Calculated properties

pair of neutral S and Cs atoms in vacuum, lowest-lying state found, classical elastic scattering, repulsive part of the interaction, vs. relative kinetic energy | scalar-relativistic Hartree-Fock (remark: not checked against measurements) | diffusion cross section at 100 eV: 4.91 Å² | diffusion cross section at 300 eV: 2.87 Å² | diffusion cross section at 1000 eV: 1.39 Å² | diffusion cross section at 3000 eV: 0.661 Å²
Ru(0001), with a quarter layer of O in hcp hollows (2×2), reaction SiMe3(NMe2) → C5H14NSi* + H* (by C-H scission, on the surface's metal atoms; SiMe3(NMe2) = (dimethylamino)trimethylsilane), 1.01 nm² cell, gas at 10 Pa | transition-state theory on r2SCAN+rVV10 (remark: this method missed its lab check on sticking probabilities) | Arrhenius parameter E<sub>a</sub> for the rate constant from the adsorbed state at 250 °C: 0.41 eV | log10(ν / s⁻¹) of the reaction out of the adsorbed state at 250 °C: 13.9 | log10 of the rate constant from the adsorbed state in s⁻¹ at 250 °C: 10.0 | common logarithm of the rate coefficient for the reverse process (per second) at 250 °C: 12.1 | log10 of the reaction probability at 250 °C: 0.0
amorphous In-Ga-Zn-O (In:Ga:Zn = 4:1:1), Zn atom (neighbours O at 1.92, 1.95, 2.15 and 2.24 Å; H at 1.91 Å; nearest metal In at 2.76 Å; 1.9 Å from the defect) at an O vacancy holding one H (charge +1; as H on metal; the missing O was bonded to 3 In and 1 Zn; nearest metals Zn at 1.9 Å, In at 2.1 Å, In at 2.2 Å, In at 2.4 Å and In at 3.6 Å) | LAK on r2SCAN geometries (remark: such values missed their lab check; a learned potential made the glass) | ⁶⁷Zn quadrupole coupling constant (C_Q): 33.6 MHz | EFG asymmetry parameter η: 0.60
Cu (space group Fm-3m), Hf solute–vacancy exchange jump into a neighboring Cu site, jump distance 2.53 Å, fractional displacement (0, 0.5, 0.5) | r²SCAN (remark: not checked against measurements; may depend on the cell's size) | migration barrier: 0.25 eV
amorphous SiO2 with 4.1 OH per nm², reaction O-H* + AlMe3 → O-AlMe2* + CH4 (AlMe3 = trimethylaluminium) at a full inhibitor layer of (dimethylamino)trimethylsilane (bound by SiMe3(NMe2) + H* → SiC3H9* + C2H7N; 2.8 per nm²), 1.45 nm² cell, gas at 10 Pa | transition-state theory on optB88-vdW//r2SCAN+rVV10 (remark: not checked against measurements; one patch of a glass that a learned potential made; the slab has a lower form; with estimated vibrations) | log10 of net reaction events per site per second at 150 °C, disregarding competing reactions: -9.6 | log10 of net reaction events per site per second at 250 °C, disregarding competing reactions: -8.4 | log10 of net reaction events per site per second at 350 °C, disregarding competing reactions: -7.6
unsupported 8-cation-layer (011) slab cleaved from ferroelectric o-ZrO<sub>2</sub> (Pca21), polar axis [001], O → N on the + face and O → F on the − face, 1 each per 38 Å² | one-shot HSE06 on r2SCAN+rVV10 orbitals and geometries (remark: not checked against measurements; the k-mesh can miss a band edge) | ionization energy at the positive polar face: 6.79 eV | ionization potential of the negatively polarized surface: 6.81 eV | χ (P⁺ surface): 1.79 eV | χ (P⁻ surface): 1.82 eV | computed bandgap energy (counting any surface states): 4.99 eV
P42/nmc Hf<sub>0.5</sub>Zr<sub>0.5</sub>O<sub>2</sub> containing 3.12 cation% La, 3.12 cation% Ga and compensating vacancies on 1.56% of O sites, zero pressure, one Hf<sub>15</sub>Zr<sub>15</sub>LaGaO<sub>63</sub> SQS | HSE06 on r2SCAN+rVV10 geometries (remark: not checked against measurements) | computed bandgap energy (counting any defect levels): 5.72 eV
amorphous hydrogenated silicon nitride (SiN:H) with 20 atomic percent hydrogen (simulation cell Si<sub>44</sub>N<sub>62</sub>H<sub>26</sub>), reaction Si-H + H2 → Si-H + H2 of one molecule with one Si-H bond, at one 1.47 Å bond picked for a low product, with the attacked Si bonded to 1 H and 3 N, and the leaving H to 1 Si, before the molecule comes | r2SCAN+rVV10 (remark: the glass is a bond-switching model) | net atomic charge on the attacked Si (Bader): 2.96 e | partial charge (Bader) on the leaving H: -0.66 e
aqueous reaction in which H<sub>2</sub>O<sub>2</sub> combined with HF oxidizes the silicon–silicon bond of Si(SiH<sub>3</sub>)(OH)<sub>2</sub>-SiH<sub>3</sub> (a molecular model of silicon), stepwise oxidation mechanism, with 3 additional explicit waters, etchant as a preformed complex at 1 M | PBE0-D3(BJ)/SMD//B3LYP-D4 (remark: this method missed its lab check; the change with temperature is unreliable) | base-10 logarithm of the per-bond Eyring rate in s⁻¹ at 80 °C and a pre-associated etchant concentration of 1 mol L⁻¹: 0.3
L12 LuGa<sub>3</sub>, crystal structure from r2SCAN | PBEsol | ρ₀λ figure of merit in the constant-mean-free-path approximation: 9.12 ×10⁻¹⁶ Ω m²
gas-phase dissociative ionization e⁻ + AlMeI2 → AlI2 + CH3⁺ + 2 e⁻ | PBE0-D3(BJ)//ωB97X-D3(BJ) (remark: not checked against measurements) | minimum energy thermochemically required for the reaction at 0 K: 13.26 eV
gas-phase reaction SeMe(hmds) → SeMe + hmds, hmds: bis(trimethylsilyl)amido | PBE0-D3(BJ) (remark: not checked against measurements) | bond dissociation energy at 298 K (as an enthalpy): 254.0 kJ mol⁻¹ | entropy of reaction at 298 K and 1 bar: 198 J/(mol K)
bare Co(0001) substrate, ordered monolayer of the phosphonic acid C4H11O3P (R-PO(OH)2 → RPO3* + H2, R = butyl), molecules packed at 3.81 per nm², 1 to a cell | r2SCAN+rVV10 on rev-vdW-DF2 geometries (remark: not checked against measurements; uncertain by about 0.2 μB) | change in spin moment of the ferromagnetic slab upon adsorption: 0.6 μB per molecule
individual Ru adatom on the bare Ta-terminated (0001) face of θ-phase TaN | RPBE (remark: the same calculation in r2SCAN+rVV10 missed its lab check on barriers) | hopping diffusion barrier E<sub>hop</sub> along the lowest-barrier direction: 0.394 eV
4H-SiC (space group P63mc), As on Si's site next to a vacancy of C, 4H polytype, charge -1, on the C site with 4 Si at 1.89 Å and the Si site with 4 C at 1.89 to 1.90 Å, atom: Si with 3 C at 1.93 to 2.08 Å and 2 Si at 2.56 Å, 1.5 Å from the defect | r2SCAN ΔSCF (remark: such values missed their lab check; the frozen core may make Si's shifts 10 to 20% too large) | Si 2p binding energy shift with respect to the corresponding site in the pristine bulk: -0.80 eV | Si 2p core-level binding energy shift relative to the average over Si sites in the perfect crystal: -0.79 eV | initial-state contribution to the Si 2p core-level shift relative to the same site in the perfect crystal: -0.26 eV | final-state contribution to the Si 2p core-level shift relative to the same site in the perfect crystal: -0.54 eV
the gas-phase reaction Si(OCH3)3(CH2CH2CH3) + Si(NH2)4 → Si(NH2)(OCH3)2(CH2CH2CH3) + Si(NH2)3(OCH3), second reactant: a molecular model of an amino group; surface modeled: silicon nitride | PBE0-D3(BJ)//ωB97X-D3(BJ) (remark: not checked against measurements; a lower saddle may exist) | enthalpy of the singlet transition state for step 2 of 2 relative to the separated reactants at 298 K: 67.8 kJ mol⁻¹
the gas-phase ion-pair formation e⁻ + SiMe3(dmp) → SiMe3⁻ + dmp⁺ (rearranged) + e⁻, dmp: 3-dimethylaminopropyl | PBE0-D3(BJ)//ωB97X-D3(BJ) (remark: not checked against measurements) | minimum energy thermochemically required for the reaction at 0 K: 7.96 eV
amorphous In-Ga-Zn-O (In:Ga:Zn = 2:2:1), O atom (bonded to 1 In, 1 Ga and 2 Zn; 3.71 Å from the defect) at interstitial H (charge +1; as a hydroxyl; nearest metals Zn at 2.4 Å, Zn at 2.6 Å, In at 2.7 Å, In at 2.7 Å and In at 2.8 Å) | r²SCAN (remark: not checked against measurements; a learned potential made the glass; without the cell's charged background, about 0.2 eV higher per unit of positive charge; with the core hole its sign may differ) | O 1s binding energy shift in the initial-state approximation, relative to the O mean in the pristine film: -0.04 eV | O 1s binding energy shift without final-state effects, relative to the same atom in the absence of the defect: 0.07 eV
(2×1)-reconstructed Si(100) with one H on every dimer atom after H→Cl exchange of 5.1 per nm², removal of one surface atom as SiCl2(g), simulation cell with a 1.18 nm² cross-section parallel to the surface | rev-vdW-DF2//r2SCAN+rVV10 (remark: not checked against measurements; an upper bound) | minimum removal energy over the sites sampled, any ligands coming from the surface: 4.89 eV
zinc blende AlAs (space group F-43m), As vacancy, defect charge +3, carrier-phonon scattering not included | PBEsol (partly with r2SCAN force constants) + T-matrix and Boltzmann transport (remark: the same calculation in r2SCAN missed its lab check on dopants that give free carriers; the defect's scattering is probably a little low; a lower structure may have been missed; this charge state may not be the stable one) | number density of defects degrading the 300 K lattice thermal conductivity by 10%: 2e+18 cm⁻³ | number density of defects degrading the 300 K lattice thermal conductivity by 50%: 2.4e+19 cm⁻³
clean (111) surface of platinum, one impact of a neutral 6.8 eV Xe atom, θ<sub>i</sub> = 30° from the normal, impact parameters b<sub>1</sub> = 1.75 Å and b<sub>2</sub> = 1.50 Å (both top-layer Pt), T<sub>s</sub> = 0 K, depth = 0 at the topmost host atom, negative above | r2SCAN molecular dynamics (remark: one trajectory, not a mean) | net potential-energy increase ΔE<sub>p</sub> after 113.5 fs: 2.48 eV | net potential-energy increase ΔE<sub>p</sub> after 149.5 fs: 2.51 eV | net potential-energy increase ΔE<sub>p</sub> after 209.5 fs: 2.39 eV | net potential-energy increase ΔE<sub>p</sub> after 269.5 fs: 2.49 eV | net potential-energy increase ΔE<sub>p</sub> after 299.5 fs: 2.03 eV | net potential-energy increase ΔE<sub>p</sub> after 359.5 fs: 1.12 eV
amorphous In-Ga-Zn-O (In:Ga:Zn = 3:1:2), O atom (bonded to 1 In, 1 Ga and 2 Zn; 3.82 Å from the defect) at interstitial H (charge +1; as a hydroxyl; nearest metals In at 2.5 Å, Zn at 2.5 Å, Zn at 2.5 Å, Ga at 2.7 Å and Ga at 3.0 Å) | r²SCAN (remark: not checked against measurements; a learned potential made the glass; without the cell's charged background, about 0.2 eV higher per unit of positive charge; with the core hole its sign may differ) | O 1s binding energy shift in the initial-state approximation, relative to the O mean in the pristine film: 0.15 eV | O 1s binding energy shift without final-state effects, relative to the same atom in the absence of the defect: 0.12 eV
self-trapped holes (a peroxide at charge +2) in amorphous InGaZnO4 (cooled at 270 K/ps) | DD-PBE0 (remark: a learned potential made the glass; not checked against measurements, and a related check on crystals missed) | standard deviation σ of the defect transition level between charge states +2 and 0, over sites at the VB top: 0.08 eV | σ[ε(+2/0) − E<sub>v</sub>] across sites at the VBM: 0.15 eV
the aqueous cleavage of the Si-O bond of Si(OH)3-OSi(OH)3 (a cluster model of SiO2) by H2O2 (keeping its O-O bond), 3 further explicit waters, etchant at 1 mol/L, associative path | r2SCAN-D4/SMD//B3LYP-D4 (remark: this method missed its lab check) | ΔG(separated reactants → product complex) at 25 °C: 31.9 kJ mol⁻¹